Ge₁₅Sn [Cm], neutral Li interstitial defect (Liᵢ), 48-atom host supercell, Sn-rich regime
functional: TPSS
remark: doubtful: it includes the strain energy of another functional's geometry
formation energy E_f: 0.16 eV

Al₃CuNiPt₃ [R3], neutral Pt-on-Ni antisite defect (PtNi), 32-atom supercell, elemental reference states
functional: HSE06 hybrid DFT
remark: doubtful: it includes the strain energy of another functional's geometry
formation energy E_f: -1.00 eV

Ca2HfIr3 [P63/mmc], neutral Hf vacancy, 36-atom cell, from the pure elements
functional: GGA-PBEsol
formation energy E_f: 3.62 eV

BSe, neutral B-on-Se antisite defect (BSe) in a sheet, 36-atom host supercell, B-rich regime
functional: PET-OMat-S+D3(BJ) (machine-learned potential)
formation energy E_f: 2.03 eV

LaN2 [I4/mmm], neutral La vacancy, 24-atom cell, La-rich
functional: LAK
remark: doubtful: it includes the strain energy of another functional's geometry
formation energy E_f: 4.65 eV

La4InCl5 [P-1], neutral Cl interstitial, 30-atom cell, from the pure elements
functional: DFT-LDA
remark: doubtful: it includes the strain energy of another functional's geometry
formation energy E_f: -3.37 eV

GePd₅RuSi₂ [Amm2], neutral vacant Pd site (VPd) (site 1 of 3), 36-atom supercell, elemental reference states
functional: r2SCAN meta-GGA
formation energy E_f: 1.19 eV

CaMgP [I4/mmm], neutral vacant P site (VP), 30-atom supercell, elemental reference states
functional: GGA-PBEsol
formation energy E_f: 3.34 eV

Zr3Co8Ni [Cm], neutral Zr vacancy (next to 12 Co and 4 Zr), 36-atom cell, from the pure elements
functional: SOGGA
remark: doubtful: it includes the strain energy of another functional's geometry
formation energy E_f: 3.65 eV

In₂Pt₉Zn [P4/mmm], neutral In-on-Pt antisite defect (InPt) (site 3 of 4), 24-atom supercell, elemental reference states
functional: GGA-PBEsol
formation energy E_f: 0.01 eV

NbSe₄Te₄W₃ [P3m1], neutral W-on-Se antisite defect (WSe) (site 2 of 4), 36-atom supercell, elemental reference states
functional: r2SCAN meta-GGA
remark: doubtful: it includes the strain energy of another functional's geometry
formation energy E_f: 5.28 eV

CuCo2O4 [Fd-3m], neutral F interstitial, 28-atom cell, from the pure elements
functional: r2SCAN+rVV10
remark: doubtful: it includes the strain energy of another functional's geometry
formation energy E_f: 0.12 eV

RaB2SnO6 [R-3], neutral Sn vacancy, 40-atom cell, from the pure elements
functional: optB88-vdW
remark: doubtful: it includes the strain energy of another functional's geometry
formation energy E_f: 11.56 eV

C₄HgN₄Rb₂ [I4₁/amd], neutral C-on-N antisite defect (CN), 44-atom supercell, elemental reference states
functional: r2SCAN meta-GGA
formation energy E_f: 4.94 eV

Rh₃Zn₂Zr [P3̄m1], neutral Rh-on-Zn antisite defect (RhZn) (site 3 of 3), 36-atom supercell, elemental reference states
functional: GGA-PBEsol
formation energy E_f: 1.70 eV

GdMn₃O₁₂V₄ [Im3̄], neutral vacant Mn site (Va(Mn)), 40-atom supercell, elemental reference states
functional: GGA-PBEsol
formation energy E_f: -0.08 eV

Co2PtNi2Al5 [P4mm], neutral Al-on-Ni antisite (site 1 of 2), 40-atom cell, from the pure elements
functional: r2SCAN-L
remark: doubtful: it includes the strain energy of another functional's geometry
formation energy E_f: 1.97 eV

Ge₂NiSr [R3̄m], neutral vacant Sr site (VSr), 32-atom supercell, elemental reference states
functional: r2SCAN+rVV10
formation energy E_f: 3.17 eV

LaO₃Y [P6̄m2], neutral vacant Y site (VY), 30-atom supercell, elemental reference states
functional: SevenNet-0 (machine-learned potential)
formation energy E_f: 11.21 eV

Ir₂NiSc₃Sn₃ [P31m], neutral vacant Sn site (VSn), 27-atom supercell, elemental reference states
functional: GGA-PBEsol
formation energy E_f: 2.97 eV

AuCa₅Zn₄ [P4/mmm], neutral vacant Ca site (VCa) (site 2 of 3), 40-atom supercell, elemental reference states
functional: GGA-PBEsol
remark: doubtful
formation energy E_f: 1.60 eV

ZrTa3V8 [P3m1], neutral V vacancy (site 3 of 4), 36-atom cell, from the pure elements
functional: GGA-PBEsol
formation energy E_f: 2.52 eV

Se₈TaW₃ [Imm2], neutral Ta-on-W antisite defect (TaW) (site 2 of 2), 24-atom supercell, elemental reference states
functional: r2SCAN+SOC
remark: doubtful: it includes the strain energy of another functional's geometry
formation energy E_f: -0.91 eV

YScCTe [P63mc], neutral C interstitial, 32-atom cell, from the pure elements
functional: r2SCAN meta-GGA
formation energy E_f: 0.46 eV